## iron gallium germanide FeGaGe (Fddd)
r²SCAN results
nearest neighbours (Fe–Fe): 2.47 Å
nearest neighbours (Fe–Ga): 2.48 Å
nearest neighbours (Fe–Ge): 2.54 Å